Simulation summary

* Y(0001)–CaF2(110) interface: r2SCAN+rVV10 with HSE06 band edges barrier height ΦBn 2.30 eV
* Fm-3m Co(100) on Pm-3m SrTiO3(100): r2SCAN+rVV10 with HSE06 band edges (remark: this method failed a lab check: a barrier's change between two metals on one substrate) barrier height ΦBn 0.42 eV, barrier height ΦBp 2.91 eV
* Dy on SiGe(001): r2SCAN with HSE06 band edges (remark: 4f levels left out) barrier height ΦBn 0.30 eV, barrier height ΦBp 0.74 eV
* MnAl(201) [P4/mmm] deposited on BN(0001) [P6_3/mmc]: r2SCAN+rVV10 with HSE06 band edges (remark: this method failed a lab check: a barrier's change between two metals on one substrate) barrier height ΦBn 2.27 eV, barrier height ΦBp 3.24 eV